Simulation summary

In2NbRu8Sc5 in P2/m
functional: MACE-MPA-0 (machine-learned potential)
modulus of rigidity (Hill average): 74.19 GPa
Young's modulus (Voigt–Reuss–Hill average): 191.5 GPa
Poisson's ratio (Voigt–Reuss–Hill average): 0.291
longitudinal sound speed in the polycrystalline material: 5.445 km s⁻¹
transverse elastic wave velocity in the polycrystal: 2.957 km s⁻¹
Debye temperature from elastic constants: 385.2 K

Li3TaO4 in I-43m
functional: r2SCAN
modulus of rigidity (Hill average): 68.23 GPa
Young's modulus (Voigt–Reuss–Hill average): 168.8 GPa
elastic stiffness c11: 164.6 GPa
elastic stiffness c12: 77.84 GPa
elastic stiffness c44: 92.44 GPa

MnNiPd4 in P-1
functional: MACE-MPA-0 (machine-learned potential)
modulus of rigidity (Hill average): 49.80 GPa
Young's modulus (Voigt–Reuss–Hill average): 134.4 GPa
highest Γ-point phonon frequency of the simulation cell: 210.8 cm-1
Poisson's ratio (Voigt–Reuss–Hill average): 0.349
longitudinal sound speed in the polycrystalline material: 4.591 km s⁻¹
transverse elastic wave velocity in the polycrystal: 2.211 km s⁻¹

Hg3Zn3SSe5 in P3m1, on the lattice of Hg3Cd3SSe5
functional: PBEsol
modulus of rigidity (Hill average): 19.36 GPa
Young's modulus (Voigt–Reuss–Hill average): 48.48 GPa
elastic stiffness c11: 56.92 GPa
elastic stiffness c12: 21.16 GPa
elastic stiffness c13: 16.07 GPa
elastic stiffness c33: 74.16 GPa

GeNb2Si2TaTi3 in Imm2
functional: PET-OMAD-S (machine-learned potential)
modulus of rigidity (Hill average): 77.30 GPa
Young's modulus (Voigt–Reuss–Hill average): 200.3 GPa
highest Γ-point phonon frequency of the simulation cell: 411.0 cm-1
relative energy E_rel (reference: Amm2 ordering): 0.280 meV/atom
Poisson's ratio (Voigt–Reuss–Hill average): 0.296
longitudinal sound speed in the polycrystalline material: 5.961 km s⁻¹

LaPdSi2 in Cmcm
functional: HSE06
modulus of rigidity (Hill average): 58.42 GPa
Young's modulus (Voigt–Reuss–Hill average): 149.6 GPa
Poisson's ratio (Voigt–Reuss–Hill average): 0.281
longitudinal sound speed in the polycrystalline material: 5.459 km s⁻¹
transverse elastic wave velocity in the polycrystal: 3.014 km s⁻¹
Debye temperature from elastic constants: 371.7 K

CaPbY4O8 in F-43m
functional: MACE-MPA-0 (machine-learned potential)
modulus of rigidity (Hill average): 34.39 GPa
Young's modulus (Voigt–Reuss–Hill average): 92.99 GPa
elastic stiffness c11: 140.1 GPa
elastic stiffness c12: 87.06 GPa
elastic stiffness c44: 40.94 GPa
Poisson's ratio (Voigt–Reuss–Hill average): 0.352

COTe in R3m
functional: rev-vdW-DF2
modulus of rigidity (Hill average): 4.64 GPa
Young's modulus (Voigt–Reuss–Hill average): 10.69 GPa
elastic stiffness c11: 9.81 GPa
elastic stiffness c12: 3.00 GPa
elastic stiffness c13: -2.20 GPa

AsBIn2P2 in I-4m2
functional: r2SCAN
modulus of rigidity (Hill average): 38.95 GPa
Young's modulus (Voigt–Reuss–Hill average): 100.7 GPa
elastic stiffness c11: 134.6 GPa
elastic stiffness c12: 37.55 GPa
elastic stiffness c13: 60.53 GPa

Cd3Mg2S4Se in I-4m2
functional: PET-OMat-S (machine-learned potential)
modulus of rigidity (Hill average): 17.86 GPa
Young's modulus (Voigt–Reuss–Hill average): 48.06 GPa
elastic stiffness c11: 81.41 GPa
elastic stiffness c12: 30.15 GPa
elastic stiffness c13: 44.87 GPa
elastic stiffness c33: 64.67 GPa

Ag4SrZn in P-6m2
functional: PBEsol
modulus of rigidity (Hill average): 27.14 GPa
Young's modulus (Voigt–Reuss–Hill average): 72.72 GPa
elastic stiffness c11: 106.8 GPa
elastic stiffness c12: 49.38 GPa
elastic stiffness c13: 61.37 GPa
elastic stiffness c33: 131.9 GPa

BeCdHgTe3 in P3m1
functional: MACE-MPA-0 (machine-learned potential)
modulus of rigidity (Hill average): 13.90 GPa
Young's modulus (Voigt–Reuss–Hill average): 37.37 GPa
elastic stiffness c11: 60.46 GPa
elastic stiffness c12: 31.37 GPa
elastic stiffness c13: 25.09 GPa
elastic stiffness c33: 77.05 GPa

CsHg2Sb2Tl in P-3m1
functional: r2SCAN
modulus of rigidity (Hill average): 12.36 GPa
Young's modulus (Voigt–Reuss–Hill average): 31.96 GPa
elastic stiffness c11: 61.50 GPa
elastic stiffness c12: 34.73 GPa
elastic stiffness c13: 14.20 GPa
elastic stiffness c33: 22.96 GPa

La2FeIr4Sn3 in P-4m2
functional: PET-OMat-S (machine-learned potential)
modulus of rigidity (Hill average): 29.20 GPa
Young's modulus (Voigt–Reuss–Hill average): 81.22 GPa
elastic stiffness c11: 151.9 GPa
elastic stiffness c12: 99.71 GPa
elastic stiffness c13: 111.7 GPa
elastic stiffness c33: 176.1 GPa

AlCo2Hf in P4/mmm
functional: MACE-MPA-0 (machine-learned potential)
modulus of rigidity (Hill average): 80.11 GPa
Young's modulus (Voigt–Reuss–Hill average): 208.5 GPa
elastic stiffness c11: 245.3 GPa
elastic stiffness c12: 138.4 GPa
elastic stiffness c13: 132.8 GPa
elastic stiffness c33: 276.3 GPa

PdTl2F6 in P-3m1
functional: PBEsol
modulus of rigidity (Hill average): 10.25 GPa
Young's modulus (Voigt–Reuss–Hill average): 27.63 GPa
elastic stiffness c11: 53.59 GPa
elastic stiffness c12: 28.47 GPa
elastic stiffness c13: 20.35 GPa

Ge7Si5 in Pm
functional: PET-MAD-S 1.6 (machine-learned potential)
modulus of rigidity (Hill average): 45.83 GPa
Young's modulus (Voigt–Reuss–Hill average): 114.1 GPa
Poisson's ratio (Voigt–Reuss–Hill average): 0.244
empirically estimated Vickers hardness: 6.920 GPa
longitudinal sound speed in the polycrystalline material: 5.715 km s⁻¹
transverse elastic wave velocity in the polycrystal: 3.324 km s⁻¹

Zr6ZnSb2 in P-62m
functional: PET-OMat-S (machine-learned potential)
modulus of rigidity (Hill average): 49.05 GPa
Young's modulus (Voigt–Reuss–Hill average): 127.5 GPa
elastic stiffness c11: 177.8 GPa
elastic stiffness c12: 75.51 GPa
elastic stiffness c13: 83.12 GPa
elastic stiffness c33: 128.1 GPa

FeNi4SnZn2 in P4/mmm
functional: PBEsol
remark: not the ground state
modulus of rigidity (Hill average): 36.53 GPa
Young's modulus (Voigt–Reuss–Hill average): 102.2 GPa
elastic stiffness c11: 261.4 GPa
elastic stiffness c12: 79.96 GPa
elastic stiffness c13: 167.0 GPa
elastic stiffness c33: 176.7 GPa

AgCu3 in Pmmn
functional: PET-OMAD-S (machine-learned potential)
modulus of rigidity (Hill average): 32.13 GPa
Young's modulus (Voigt–Reuss–Hill average): 89.56 GPa
Poisson's ratio (Voigt–Reuss–Hill average): 0.394
longitudinal sound speed in the polycrystalline material: 4.333 km s⁻¹
transverse elastic wave velocity in the polycrystal: 1.814 km s⁻¹
Debye temperature from elastic constants: 261.9 K

Cd2GeO4 in I-42d
functional: r2SCAN
modulus of rigidity (Hill average): 16.88 GPa
Young's modulus (Voigt–Reuss–Hill average): 47.44 GPa
elastic stiffness c11: 101.3 GPa
elastic stiffness c12: 82.37 GPa
elastic stiffness c13: 69.13 GPa

TlY2Zn2 in P4/mbm
functional: PET-OMAD-S (machine-learned potential)
modulus of rigidity (Hill average): 35.87 GPa
Young's modulus (Voigt–Reuss–Hill average): 90.52 GPa
elastic stiffness c11: 108.9 GPa
elastic stiffness c12: 37.40 GPa
elastic stiffness c13: 47.64 GPa
elastic stiffness c33: 87.65 GPa

AsBiCl2Te2 in Cm
functional: rVV10
modulus of rigidity (Hill average): 14.39 GPa
Young's modulus (Voigt–Reuss–Hill average): 36.88 GPa
Poisson's ratio (Voigt–Reuss–Hill average): 0.282

MgLa2Li3Al4 in P-4m2, on the lattice of MgLa2Zn3Al4
functional: PET-OMAD-S (machine-learned potential)
modulus of rigidity (Hill average): 10.87 GPa
Young's modulus (Voigt–Reuss–Hill average): 30.55 GPa
elastic stiffness c11: 60.75 GPa
elastic stiffness c12: 48.17 GPa
elastic stiffness c13: 56.62 GPa
elastic stiffness c33: 60.62 GPa

Ru4Cu2NiAl7 in C2/m
functional: PET-OMat-S (machine-learned potential)
modulus of rigidity (Hill average): 78.19 GPa
Young's modulus (Voigt–Reuss–Hill average): 203.0 GPa
Poisson's ratio (Voigt–Reuss–Hill average): 0.298
longitudinal sound speed in the polycrystalline material: 6.236 km s⁻¹
transverse elastic wave velocity in the polycrystal: 3.343 km s⁻¹
Debye temperature from elastic constants: 470.2 K

Fe3NiPt2 in P3m1
functional: SevenNet-l3i5 (machine-learned potential)
modulus of rigidity (Hill average): 47.66 GPa
Young's modulus (Voigt–Reuss–Hill average): 135.4 GPa
elastic stiffness c11: 328.0 GPa
elastic stiffness c12: 276.8 GPa
elastic stiffness c13: 225.2 GPa
elastic stiffness c33: 455.9 GPa

FePtPdMn in I-4m2
functional: SevenNet-l3i5 (machine-learned potential)
remark: not the ground state
modulus of rigidity (Hill average): 66.88 GPa
Young's modulus (Voigt–Reuss–Hill average): 180.6 GPa
elastic stiffness c11: 249.1 GPa
elastic stiffness c12: 166.6 GPa
elastic stiffness c13: 175.9 GPa
elastic stiffness c33: 284.4 GPa

P3S2Te2 in C2/m
functional: PET-MAD-S 1.6 (machine-learned potential)
modulus of rigidity (Hill average): 9.45 GPa
Young's modulus (Voigt–Reuss–Hill average): 24.51 GPa
Poisson's ratio (Voigt–Reuss–Hill average): 0.297
longitudinal sound speed in the polycrystalline material: 2.821 km s⁻¹
transverse elastic wave velocity in the polycrystal: 1.517 km s⁻¹
Debye temperature from elastic constants: 175.3 K

Fe5Pt2PdNi2 in P4/mmm
functional: MACE-MPA-0 (machine-learned potential)
modulus of rigidity (Hill average): 84.13 GPa
Young's modulus (Voigt–Reuss–Hill average): 220.5 GPa
elastic stiffness c11: 317.5 GPa
elastic stiffness c12: 83.47 GPa
elastic stiffness c13: 164.2 GPa
elastic stiffness c33: 295.3 GPa

MgY2Ni4Ge3 in P-4m2
functional: PET-OMat-S (machine-learned potential)
modulus of rigidity (Hill average): 34.44 GPa
Young's modulus (Voigt–Reuss–Hill average): 93.48 GPa
elastic stiffness c11: 149.6 GPa
elastic stiffness c12: 74.47 GPa
elastic stiffness c13: 99.42 GPa
elastic stiffness c33: 138.4 GPa

LiNi5 in R32
functional: MACE-MPA-0 (machine-learned potential)
modulus of rigidity (Hill average): 63.87 GPa
Young's modulus (Voigt–Reuss–Hill average): 167.8 GPa
energy difference ΔE with respect to the P-62m phase: -11.00 meV/atom
Poisson's ratio (Voigt–Reuss–Hill average): 0.313
longitudinal sound speed in the polycrystalline material: 5.563 km s⁻¹
transverse elastic wave velocity in the polycrystal: 2.900 km s⁻¹

CoCu2Pd4Pt2 in Imm2
functional: PET-OMat-S (machine-learned potential)
modulus of rigidity (Hill average): 61.12 GPa
Young's modulus (Voigt–Reuss–Hill average): 164.0 GPa
Poisson's ratio (Voigt–Reuss–Hill average): 0.342
longitudinal sound speed in the polycrystalline material: 4.430 km s⁻¹
transverse elastic wave velocity in the polycrystal: 2.173 km s⁻¹
Debye temperature from elastic constants: 299.4 K